Computed values

According to r2SCAN, Ca2Mg5Zn5 [Pmmm] has a dNN(Zn–Zn) of 2.74 Å, a shortest Mg–Zn bond length of 2.76 Å, a dNN(Mg–Mg) of 2.89 Å and a shortest Ca–Mg bond length of 3.17 Å.

At the r2SCAN level, AlGaCu2Ni2Ti2 [P-4m2, No. 115] shows an electric field gradient Vzz at Al of -0.07 ×10²¹ V/m², an Al quadrupolar asymmetry parameter ηQ of 0.00, an absolute value of the nuclear quadrupole coupling constant of aluminum of 0.232 MHz and a highest NQR transition frequency for Al of 0.069 MHz.

At the r2SCAN level, SnIn2Ag3 [Cmcm, No. 63] shows an unscreened plasma energy of the conduction electrons of 6.55 eV, a minimum unscreened plasma energy over polarizations of 6.16 eV, a lowest volume plasmon energy Ep of 10.59 eV, a quasi-static Q_LSPR (−ε1/ε2) at 633 nm of 1.1, a solar absorptance of an opaque sample of 22 % and a fraction of daylight transmitted by a 10-nm-thick film of 20 %.

According to r2SCAN+U+rVV10 shifted to the HSE06 gap, NiPbRb2Br6 [Fm-3m, No. 225] has a refractive index n (λ → ∞) of 2.03, a high-frequency dielectric constant ε∞ of 4.14, a n(589 nm) of 2.18, an Abbe number of 6.4, a direct optical absorption onset E_onset at 1 μm⁻¹ of 2.81 eV and a theoretical absorption onset relative to the band gap of 0.13 eV.

According to r2SCAN, Ti4Ge2CO [P-3m1] has a 3d orbital population per Ti atom (occupied states) of 2.9, a DOS-weighted average of E − EF over occupied Ti 3d states of -2.59 eV, a 4s orbital population per Ge atom (occupied states) of 1.5, a DOS-weighted average of E − EF over occupied Ge 4s states of -9.05 eV, a 4p orbital population per Ge atom (occupied states) of 2.8 and a DOS-weighted average of E − EF over occupied Ge 4p states of -3.66 eV.

At the r2SCAN level, In6Zr5Y [Immm, No. 71] shows a product of resistivity and electron mean free path along the least favourable axis of 18.7 ×10⁻¹⁶ Ω m² and a degree of spin polarization of the current of 20 %.

According to r2SCAN, Al2La2Si [Cmcm, No. 63] has a formation energy of -0.66 eV/atom.

According to r2SCAN, Cu4Pt5Fe [P4/mmm, No. 123] has an iron 3d density of states at the Fermi energy per eV per iron atom of 0.82, a platinum 5d density of states at the Fermi energy per eV per platinum atom of 0.52 and a copper 3d density of states at the Fermi energy per eV per copper atom of 0.31.

At the r2SCAN level, Zn5VZr6 [Cmmm, No. 65] shows an average Bader volume per Zr atom of 17.2 Å3, an average Bader volume per V atom of 18.9 Å3 and an average Bader volume per Zn atom of 20.2 Å3.

At the r2SCAN+rVV10 level, InTl2NaCl6 [I4/m, No. 87] shows an average Bader volume per Na atom of 8.5 Å3, an average Bader volume per Tl atom of 32.1 Å3, an average Bader volume per In atom of 13.2 Å3 and an average Bader volume per Cl atom of 30.2 Å3.

According to r2SCAN+rVV10, BiSnSe3 [P21/m] has an interband part of Im ε(ω) at a photon energy of 3 eV of 18 and an interband part of Im ε(ω) at a photon energy of 5 eV of 8.4.

At the r2SCAN + SOC level, T2-MgAl2C2 [P-3m1] shows a spin-splitting energy ΔE (VB) of 0.00 meV, an α (VB spin splitting) of 0.00 eV Å, a spin splitting ΔCB of 0.00 meV and a spin-splitting coefficient αCB of 0.00 eV Å.